Simulation summary

| formula | system | method | remark | ¹¹⁵In nuclear quadrupole coupling constant (C_Q) [MHz] |
|---|---|---|---|---|
| amorphous InGaZnO4 of low density (5.24 g/cm³) | In atom (bonded to 5 O; 3.80 Å from the defect) at an O vacancy (charge 0; the missing O was bonded to 2 In, 1 Ga and 1 Zn; nearest metals Ga at 1.6 Å, Zn at 1.7 Å, In at 2.5 Å, In at 3.2 Å and Ga at 3.8 Å) | HSE06 on r2SCAN geometries | such values missed their lab check, which had only other elements; a learned potential made the glass | 230 |